{"compound": "CaLaCrTiO6", "space_group": "Pc", "method": "r²SCAN+U", "mean linear thermal expansion at 300 K in the full quasi-harmonic approximation by r2SCAN+U [10⁻⁶/K]": 8.2, "share of the positive part of the expansion at 300 K that modes with a negative Grüneisen parameter cancel, by r2SCAN+U [%]": 0.00}
{"compound": "CuCrO₂ (copper(I) chromite)", "space_group": "No. 166", "method": "r²SCAN+U", "mean linear thermal expansion at 300 K in the full quasi-harmonic approximation by r2SCAN+U [10⁻⁶/K]": 5.1, "share of the positive part of the expansion at 300 K that modes with a negative Grüneisen parameter cancel, by r2SCAN+U [%]": 2, "lowest thermal expansion in any direction at 300 K by r2SCAN+U [10⁻⁶/K]": 1.1, "highest thermal expansion in any direction at 300 K by r2SCAN+U [10⁻⁶/K]": 6.9}
{"compound": "double perovskite Ba₂NiMoO₆", "method": "r²SCAN+U", "mean linear thermal expansion at 300 K in the full quasi-harmonic approximation by r2SCAN+U [10⁻⁶/K]": 11.4, "share of the positive part of the expansion at 300 K that modes with a negative Grüneisen parameter cancel, by r2SCAN+U [%]": 0.00}
{"compound": "Ni₂SbAsO₆", "space_group": "No. 2", "method": "r²SCAN+U+rVV10", "mean linear thermal expansion at 300 K in the full quasi-harmonic approximation by r2SCAN+U [10⁻⁶/K]": 9.0, "share of the positive part of the expansion at 300 K that modes with a negative Grüneisen parameter cancel, by r2SCAN+U [%]": 3}